Computed values

According to r2SCAN+rVV10//rev-vdW-DF2, the reaction H2* → 2 H* on Ni-terminated δ-Ni2Si(100) (axes b < a < c) precovered with 11.5 H per nm² (in-plane cell area 1.05 nm²) (remark: the same calculation in rev-vdW-DF2 missed its lab check on clean surfaces' barriers) has an activation barrier from the adsorbed reactant of 0.53 eV, a reverse activation barrier from the separately adsorbed products of 0.11 eV, an energy of the transition state relative to the gas-phase reactant of 0.12 eV and an energy of the transition state less that on the clean surface, both relative to the gas of 0.44 eV.
At the r²SCAN level, the 10 O atoms (those within 4 Å of the defect) at interstitial H (charge -1; as H on metal; nearest metals Ga at 1.6 Å, Ga at 2.7 Å, Ga at 2.9 Å, Zn at 3.2 Å and Zn at 3.4 Å) in amorphous oxide with a metal composition of In:Ga:Zn = 1:2:1 (remark: not checked against measurements; a learned potential made the glass; usually not the lowest form at this charge; without the cell's charged background, about 0.2 eV higher per unit of positive charge) shows a mean initial-state O 1s binding-energy shift (relative to the same atoms without the defect) of -0.14 eV.
At the r2SCAN ΔSCF on HSE06 geometries level, a Hf atom (bonded to 7 O at 2.02 to 2.36 Å; 1.7 Å from the defect's centre; 0.6 Å into the amorphous HfO2 from the interface) at an O vacancy (charge +2; 0.5 Å into the amorphous HfO2 from the interface) in a stack of bilayer of a-HfO2 on top of a-Al2O3 (remark: atoms' shifts narrowly missed their lab check; one small model of the interface; includes a wider rearrangement of the stack; atoms move off their sites; the frozen core made Hf's shifts 21% too large in test molecules) shows a core-level Hf 4f binding-energy shift (relative to the mean line inside the amorphous HfO2 without the defect) of 0.75 eV.
At the ωB97X-D3(BJ) level, the gas-phase reaction Ru(C2H5)Cp(CO)2 + SiH(OSiH3)3 → RuH(C2H5)(CO)2 + Si(OSiH3)3(cyclo[CHCHCHCHCH]) (second reactant: a molecular model of a hydride; surface modeled: silica) shows a Ru-C distance (reacting bond in the first reactant) of 2.25 Å, a Ru-C Mayer bond order (reacting bond in the first reactant) of 1.82, a Hirshfeld charge on the Ru in the first reactant of 0.33 e, a Si-H distance (reacting bond in the second reactant) of 1.47 Å, a Si-H Mayer bond order (reacting bond in the second reactant) of 0.97 and a Hirshfeld charge on the Si at the reaction site in the second reactant of 0.56 e.